Calculated properties

At the DFT (r2SCAN) level, Ba2ZrFeO6 (space group Fm-3m) (at 12 gigapascals) shows a magnetic moment per atom of 0.20 μ_B/atom.